DFT results

Within r2SCAN meta-GGA, BeZn3S3Se (R3m) is found to have a ρ of 4.172 g/cm3, a mean NN distance of 2.231 Å, a lattice parameter along the a axis of 7.526 Å, a unit-cell parameter c of 9.258 Å and a mean distance d_avg of the 4 nearest atoms from the Be site of 2.177 Å.
Ca6Mg3Ag2Au (Cmmm) was studied in DFT (PBEsol), where its ρ equals 3.754 g/cm3, its mean NN distance equals 3.179 Å, its lattice parameter along the a axis equals 5.174 Å, its b equals 15.55 Å, its unit-cell parameter c equals 7.981 Å and its Au–neighbour distance averaged over the 8 closest atoms equals 3.104 Å.